Simulation summary

Task: estimate the PBE0-D3(BJ)//ωB97X-D3(BJ) result for the gas-phase ion-pair formation e⁻ + InMe3(NH3) → InMe3⁻ + NH3⁺ + e⁻ (remark: not checked against measurements).
Answer: thermodynamic energy threshold E<sub>thr</sub> at 0 K 10.39 eV